Computed values

| Formula | Space group | System | Method | Remark | Change in formation energy at a hydrostatic volume change of -1.5% [meV] | Change in formation energy at a hydrostatic volume change of +1.5% [meV] | Change in formation energy at -2% biaxial strain in the (001) plane [meV] | Change in formation energy at +2% biaxial strain in the (001) plane [meV] | Change in formation energy at -1% strain under uniaxial stress along [100] [meV] | Change in formation energy at +1% strain under uniaxial stress along [100] [meV] |
|---|---|---|---|---|---|---|---|---|---|---|
| B2 AlNi | Pm$\bar{3}$m | germanium incorporated on the nickel sublattice (GeNi) | PBEsol | not checked against measurements | 126 | -124 | 103 | -136 | 14 | -19 |
| rock-salt NZr | Fm$\bar{3}$m | sulfur incorporated on the nitrogen sublattice (SN) | PBEsol | not checked against measurements | 271 | -265 | 622 | -531 | 127 | -115 |